First-principles data

At the HSE06 level, TlCu2NbS4 (Ama2) shows a computed least direct gap of 2.35 eV and a computed band gap with spin-orbit coupling of 2.18 eV. According to r²SCAN+rVV10, Cs2Te5 (Cmcm) has a density of 5.14 g/cm³ and a cohesive energy of 2.70 eV/atom.